DFT results

tetragonal NbGaO4 [#82], uniaxial ε_[110] = +2%, ε⊥ = 0 / DFT-HSE06 / calculated band gap: 6.51 eV